A sheet of InGaTe2 was studied in LAK (remark: doubtful), where its EA equals 3.54 eV. Within r2SCAN, a two-dimensional crystal of AsP is found to have an EA of 3.91 eV. A two-dimensional crystal of BCOSc was studied in LDA (remark: doubtful), where its EA equals 4.48 eV. Within HSE06@PBE, a two-dimensional crystal of hafnium(IV) selenide (HfSe2) (in-plane ε_xx = ε_yy = +0.8%) is found to have an EA of 4.57 eV. Within r2SCAN, a sheet of MoSSe (+1% biaxial strain in its plane) is found to have an EA of 4.36 eV. Within HSE06, a two-dimensional crystal of GaInSe2 (in-plane ε_xx = ε_yy = -0.75%) (remark: doubtful) is found to have an EA of 4.13 eV. Within PBE, a two-dimensional crystal of GeSeSnTe (in-plane uniaxial ε = +0.8%, ⊥ shortest lattice translation) (remark: doubtful) is found to have an EA of 3.23 eV. Within MS2, a two-dimensional crystal of titanium(IV) sulfide (TiS2) is found to have an EA of 5.68 eV.